## WMoO$_6$ (space group Amm2), (1 0 0) face, top layer half a plane of O, then WO$_2$, from the bulk band edges
HSE06 results
ionisation energy: 8.75 eV

## Cs$_2$K$_4$Fe$_2$O$_5$ (space group C2/m), (1 1 -1) face, top layer Cs, then K, from the bulk band edges
HSE06 results
ionisation energy: 2.20 eV

## CaFe2Ti2(PO4)6 (space group R3), (01-12) surface, ending in 2 O (out of CaO3) over O, from the bulk band edges
HSE06 results
ionisation energy: 8.61 eV

## Sm$_2$SCl$_4$ (space group C2/c), (1 0 0) face, top layer Cl, then Sm, from the bulk band edges
r2SCAN results
remark: 4f levels left out
ionisation energy: 7.83 eV

## GeSiO$_4$ (space group I-4), (1 1 2) face, top layer O, then 2 O, from the bulk band edges
r2SCAN results
ionisation energy: 9.95 eV

## Mg$_2$SnSiP$_4$ (space group I-4), (1 1 0) face, top layer MgSiP$_2$, then P, from the bulk band edges
r2SCAN results
ionisation energy: 5.81 eV

## Ge$_4$Se$_3$S (space group Pmn2$_1$), (0 1 0) face, top layer Ge$_2$Se$_2$, then Ge$_2$SeS, from the bulk band edges
HSE06 results
ionisation energy: 4.59 eV

## AgCrP2S6 (space group P2/c), (010) surface, ending in Ag over 2 S, from the bulk band edges
HSE06 results
ionisation energy: 6.23 eV